{"compound": "cluster of 4 Fe atoms on adsorbate-free Si(100) in the p(2×2) buckled-dimer reconstruction", "system": "lowest-energy structure found, unreacted with the surface", "method": "HSE06+D3(BJ)//r2SCAN+rVV10", "remark": "the same calculation in r2SCAN+rVV10 missed its lab check; may include a change of the surface itself; an atom lies within the surface; the lowest form lies wholly beneath the top layer; another search's cluster is lower in this method; rests on an intact structure that is metastable against reacting with the surface", "mean adsorption energy per atom relative to free atoms (positive = exothermic) [eV]": 2.77}